Calculated properties

1. hexagonal ZrCl$_{3}$ in P6$_{3}$/mcm, no. 193, [1$\bar{1}$00] axis strained uniaxially by -0.75%: PBE+D3(BJ) strain energy per atom 0.188 meV atom⁻¹, uniaxial stress σ (positive in tension) -0.169 GPa